Cu2GaAlO4 (P-3m1, trigonal) by B3LYP -> calculated smallest direct gap 4.357 eV
Al5InGa2P2As6 (Pm, monoclinic) by HSE06@PBE -> calculated smallest direct gap 1.926 eV
NaNbS3 (R3c, rhombohedral) by GGA-PBEsol -> calculated smallest direct gap 0.806 eV
ZrO2 (P42/nmc) by GW (G₀W₀@PBE) -> calculated smallest direct gap 5.691 eV [measured: ZrO2 (tetragonal, P42/nmc): smallest direct gap = 5.87 eV (film, nanostructure, 5 nm layers in Al2O3 nanolaminate, Al2O3 absorption subtracted, optical transmission and reflection)]
Sr2ZrTiO6 (Pmm2) by GGA-PBEsol -> calculated smallest direct gap 2.507 eV
perovskite-type RbNbO3 (Amm2) by PBE0 -> calculated smallest direct gap 5.106 eV
ordered Cd0.5Hg0.5Br2 (P-4m2, tetragonal), +1.5% biaxial strain in (001), no Poisson relaxation by HSE06@PBE -> calculated smallest direct gap 2.800 eV
ordered Cs0.5Rb1.5Se3 (Cm, monoclinic) by revPBE -> calculated smallest direct gap 0.964 eV